compound  space group  theory  elastic shear modulus [GPa]  modulus of elasticity [GPa]
Li2AuBi  Cmcm  r2SCAN+rVV10  16  41